Calculated properties

RPBE gives C at the Σ7 (0001) twist grain boundary in hcp Ru (one solute atom per 1.33 nm²) (remark: the same calculation in r2SCAN missed its lab check) a minimum segregation energy over all sites, relative to an interstitial site in bulk Ru (negative if bound) of -1.21 eV.

r2SCAN with semicore states predicts that an In atom (bonded to 5 O at 2.07 to 2.26 Å) in amorphous In-Zn oxide (In:Zn = 5:1) (defect-free, quenched sample 1) (remark: such values missed their lab check, which had only other elements; a learned potential made the glass) has a ¹¹⁵In NMR quadrupolar coupling parameter C_Q of -161 MHz.

r2SCAN meta-GGA gives an unsupported 1.76-nm-thick nanosheet with (11-20) faces, made of TaN (P-6m2, hexagonal) (12 atomic layers) (remark: not checked against measurements; magnetic here, unlike the bulk, perhaps spuriously) a per-atom excess energy E<sub>exc</sub> vs. bulk (0 K) of 0.257 eV/atom and an effective surface energy γ<sub>eff</sub> at 0 K (excess energy per nominal area) of 3.37 J/m^2.

GGA-PBEsol predicts that the Σ7 (0001) twist grain boundary in hcp Re (remark: the same calculation in r2SCAN missed its lab check) has a specific grain boundary energy of 0.954 J/m^2.

r2SCAN meta-GGA gives an O atom (bonded to 2 In and 1 Ga; 2.83 Å from the defect) at an O vacancy holding one H (charge -1; as H on metal; the missing O was bonded to 3 In; nearest metals In at 2.1 Å, In at 2.2 Å, In at 2.3 Å, In at 2.6 Å and In at 3.6 Å) in a-In–Ga–Zn–O with cation ratio In:Ga:Zn = 10:1:1 (remark: not checked against measurements; a learned potential made the glass; it may ionize in a larger cell; metals trap two of the electrons, and in HSE06 such forms are almost never as stable as charge +1; without the cell's charged background, about 0.2 eV higher per unit of positive charge; with the core hole its sign may differ) an initial-state oxygen 1s core-electron binding energy minus its mean value in the film without defects of 0.38 eV and a change in the atom's initial-state O 1s binding energy on introducing the defect of 0.23 eV.

harmonic transition-state theory on RPBE//rev-vdW-DF2 predicts that the surface reaction CHC(ads) → CH(ads) + C(ads) on Si-terminated MnP-type RhSi(011) (indexed with b < a < c) has a log₁₀ of the forward rate constant k<sub>f</sub> (s⁻¹) at 200 °C of -14.6, a log₁₀ of the forward rate constant k<sub>f</sub> (s⁻¹) at 300 °C of -9.7, a log₁₀ of the forward rate constant k<sub>f</sub> (s⁻¹) at 400 °C of -6.3 and a log10 of the site-normalized backward rate constant in s⁻¹ at unit coverages, 300 °C of 2.7.

HSE06 on r2SCAN geometries predicts that an O atom (bonded to 3 Ga; 2.94 Å from the defect) at an O vacancy (charge +2; the missing O was bonded to 2 Ga and 1 Zn; nearest metals Ga at 2.3 Å, Zn at 2.6 Å, Ga at 3.0 Å, Ga at 3.4 Å and Zn at 3.4 Å) in amorphous InGaZnO<sub>4</sub> (a-InGaZnO<sub>4</sub>) (remark: such values missed their lab check; a learned potential made the glass) has a C_Q(¹⁷O) of 5.21 MHz.

LAK with a full core hole on r2SCAN geometries gives an O atom (neighbours Ga at 1.81 Å (which has 4 O), Ga at 1.84 Å (5 O), Ga at 1.90 Å (5 O)) in amorphous Ga<sub>2</sub>O<sub>3</sub> (a-Ga<sub>2</sub>O<sub>3</sub>) (defect-free, quenched sample 1, 1 eV broadening, energy scale calibrated to ZnO's measured peak) (remark: not checked against measurements; a learned potential made the glass) an O K-edge σ<sub>abs</sub> at peak 1 of 2 of 1.37 Mb and an O K-edge XAS intensity at the top of peak 2 of 2 (as a cross section) of 0.67 Mb.

GGA-PBEsol predicts that Ca and Si co-doped wurtzite GaN (16.7% and 16.7% of cation sites, respectively) (stress-free, one quasi-random Ga32Ca8Si8N48 cell, single domain) (remark: not checked against measurements) has a C<sub>11</sub> of 267 GPa, a C<sub>12</sub> of 118 GPa, a C<sub>13</sub> of 96 GPa, a C<sub>33</sub> of 273 GPa and a C<sub>44</sub> of 72 GPa.

HSE06-D3(BJ)//r2SCAN+rVV10 predicts that the reaction Hf(MeCp)2Me(OMe) → Hf(MeCp)2(OMe)* + Me* (Hf(MeCp)2Me(OMe) = methoxo(methyl)bis(methylcyclopentadienyl)hafnium) on a-WO<sub>3</sub> surface (4.1 OH nm⁻²) representing the native oxide of tungsten (1.46 nm² cell) (remark: not checked against measurements; one patch of a glass that a learned potential made) has a final-state energy with products adsorbed, relative to reactants at infinite separation of -1.99 eV.

ωB97M(2)//PBE0-D3(BJ) predicts that the gas-phase reaction Pt(EtCp)2 → Pt(EtCp) + EtCp (remark: not checked against measurements) has a DH_298 (bond dissociation enthalpy) of 368.4 kJ mol⁻¹.

optB88-vdW//rev-vdW-DF2 gives HCHO adspecies on the Si termination of NbSi<sub>2</sub>(10-12) (remark: the same calculation in rev-vdW-DF2 missed its lab check on binding energies; the surface itself rearranges) a harmonic-oscillator adsorption free energy at 10 Pa, 200 °C of -0.64 eV, a harmonic-oscillator adsorption free energy at 10 Pa, 300 °C of -0.37 eV and a harmonic-oscillator adsorption free energy at 10 Pa, 400 °C of -0.11 eV.

HSE06 hybrid DFT predicts that N on O's site in amorphous Ga-Zn oxide (Ga:Zn = 1:2) (at an O site originally bonded to Ga at 1.82 Å, Zn at 1.92 Å, Zn at 1.99 Å, Fermi level at the conduction band minimum, against ½N2 and ½O2) (remark: a learned potential made the glass; not checked against measurements, and a related check on crystals missed; one site in one model) has a formation energy at charge +1 of 6.33 eV and a formation energy at charge -1 of 3.63 eV.

RPBE//rev-vdW-DF2 predicts that the reaction H2* → 2 H* on Mo(321) precovered with 5.4 SiCl per nm² (1.11 nm² cell) (remark: an adsorbed state may be short-lived; the layer is metastable) has a reverse reaction barrier with respect to separately adsorbed products of 0.99 eV.

DD-PBE0 predicts that amorphous In-Zn-O (In:Zn = 1:3) containing one interstitial O<sub>2</sub> molecule (at a site beside a void where it rests at charge 0 as a triplet O2 molecule, with O bonded to no metal, and O bonded to no metal) (remark: a learned potential made the glass; not checked against measurements, and a related check on crystals missed; one site in one model) has an effective correlation energy U_eff of -0.07 eV.

r2SCAN meta-GGA gives Sc-substituted wurtzite AlN (33.3% of all cation sites) with substitution limited to every second c-plane cation layer (stress-free, Al32Sc16N48 cell, single domain) a d<sub>33</sub> of 13.3 pm/V, a d<sub>31</sub> of -5.2 pm/V, a d<sub>15</sub> of -3.1 pm/V and a clamped-film piezoelectric coefficient d33,f along c of 7.77 pm/V.